DFT results

Compound	Symmetry	System	Theory	Result
FrScSe2	R-3m	-	DFT-PBEsol	volume 28.8 Å³ per atom
Sr2SeH2	I4/mmm	at the lattice parameters of Sr2TeH2	DFT-r2SCAN	static permittivity 22.7